Simulation summary

VNb2TaO8 [P2/m], -2% uniaxial strain along [100] | BLYP (remark: doubtful) | magnetic moment per atom: 0.20 μB per atom